Simulation summary

DFT (r2SCAN) predicts that S4 Sn1 Sr2 [#40] has a ρ of 3.66 g/cm3, an energy relative to competing phases of 16 meV per atom and an E_coh of 4.30 eV per atom. Measurements on S4 Sn1 Sr2 (orthorhombic) find a density of 3.66 g/cm³ (alternative orthorhombic cell, X-ray density).
DFT (r2SCAN) gives a (1 1 1)-oriented surface of O8 Ta2 Zn3 [#15] a surface formation energy of 0.90 J/m².